Simulation summary

| Formula | Case | Theory | Remark | Result |
|---|---|---|---|---|
| bare Si(001)-2×1 surface | reaction GeH4(g) → GeH3* + H* (dissociative adsorption; GeH3 goes to the Ge atom and H to the Si atom) at the two atoms of one dimer (bare Si and bare Ge), 2.36 nm² cell | transition-state theory on r²SCAN+rVV10 | this method missed its lab check on barriers | log10 of the rate in s⁻¹ per unoccupied site for gas-phase reactant at 1 Torr crossing the barrier at 400 °C 3.1; log10 of the rate in s⁻¹ per unoccupied site for gas-phase reactant at 1 Torr crossing the barrier at 600 °C 3.2; log10 of the rate in s⁻¹ per unoccupied site for gas-phase reactant at 1 Torr crossing the barrier at 800 °C 3.2; log10 of the rate in s⁻¹ per unoccupied site for gas-phase reactant at 1 Torr crossing the barrier at 1000 °C 3.3; log10 of the rate constant in s⁻¹ from the adsorbed state at 400 °C 9.4; log10 of the rate constant in s⁻¹ from the adsorbed state at 600 °C 10.1 |
| OH-terminated SiO₂(101) (α-cristobalite, single silanols, 4.9 OH nm⁻²) | etch step (*O)2SiF2 + H2(g) → (*O)SiHF2 + *OH (H2 breaking the Si-O back bond; once the site has reacted with 1 HF), 1.63 nm² cell | transition-state theory on rev-vdW-DF2//r²SCAN+rVV10 | r2SCAN+rVV10 missed its lab check on barriers | log10 of the forward rate per vacant site (s⁻¹) from the gas at a reactant partial pressure of 1 Torr and 25 °C -34.8; log10 of the forward rate per vacant site (s⁻¹) from the gas at a reactant partial pressure of 1 Torr and 250 °C -18.5; log10 of the forward rate per vacant site (s⁻¹) from the gas at a reactant partial pressure of 1 Torr and 600 °C -9.9 |
| Si(100)(2×1) with two F atoms per dimer (one on each Si) | etch step (*Si)2(*SiF)Si• + CH3Cl(g) → (*Si)2(*SiF)SiCl + CH3(g) (the dangling bond taking Cl from CH3Cl), 1.18 nm² cell | transition-state theory on HSE06-D3(BJ)//r²SCAN+rVV10 with a CCSD(T) cluster correction | this method missed its lab check on barriers; semilocal DFT tends to lower or remove radicals' barriers | log10 of the forward rate per vacant site (s⁻¹) from the gas at a reactant partial pressure of 1 Torr and 25 °C -0.6; log10 of the forward rate per vacant site (s⁻¹) from the gas at a reactant partial pressure of 1 Torr and 250 °C 1.2; log10 of the forward rate per vacant site (s⁻¹) from the gas at a reactant partial pressure of 1 Torr and 600 °C 2.4; log10 of the rate constant in s⁻¹ for reaction from the adsorbed state at 25 °C 4.2; log10 of the rate constant in s⁻¹ for reaction from the adsorbed state at 250 °C 7.9; log10 of the rate constant in s⁻¹ for reaction from the adsorbed state at 600 °C 10.0 |
| Ge(111), with one H on each top Ge atom | etch step (*Ge)GeHCl2 + HF(g) → *GeH + GeHCl2F(g) (HF breaking the last Ge-Ge back bond), 1.25 nm² cell | transition-state theory on rev-vdW-DF2//r²SCAN+rVV10 | r2SCAN+rVV10 missed its lab check on barriers | log10 of the forward rate per vacant site (s⁻¹) from the gas at a reactant partial pressure of 1 Torr and 25 °C -24.2; log10 of the forward rate per vacant site (s⁻¹) from the gas at a reactant partial pressure of 1 Torr and 250 °C -12.6; log10 of the forward rate per vacant site (s⁻¹) from the gas at a reactant partial pressure of 1 Torr and 600 °C -6.3; log10 of the rate constant in s⁻¹ for reaction from the adsorbed state at 25 °C -19.0; log10 of the rate constant in s⁻¹ for reaction from the adsorbed state at 250 °C -5.9 |